First-principles data

Crystal; Symmetry; Functional; Result
W₄MoCr; P4/mmm; DFT (r2SCAN); "Vzz(Mo) 2.82 ×10²¹ V/m²; η of the EFG at Mo 0.00; Mo quadrupolar coupling magnitude 1.50 MHz; highest NQR transition frequency for Mo 0.450 MHz; Vzz(Cr) -1.07 ×10²¹ V/m²; η of the EFG at Cr 0.00"
TiCu₅Au₆; Immm; DFT (r2SCAN); absorptive part ε2 of the interband dielectric function averaged from 800 to 2500 nm 50